crystal	symmetry	case	method	result
TiTaSi$_4$	F222, orthorhombic	-	DFT (r2SCAN)	formation enthalpy -0.5 eV atom⁻¹
WS$_2$ (tungsten(IV) sulfide)	-	freestanding sheet, two monolayers stacked with a 180° twist, sulfur above sulfur	DFT (LDA)	IP 5.8 eV
HfZrTi$_2$Si$_2$Ge$_2$	Pm, monoclinic	superlattice with 2/2 periodicity	PET-OMAD-S (machine-learned potential)	formation enthalpy -0.8 eV atom⁻¹
ZnCdSeTe	P3m1, trigonal	superlattice with 2/2 periodicity	PET-OMat-S (machine-learned potential)	average volume per atom 30 Å³ per atom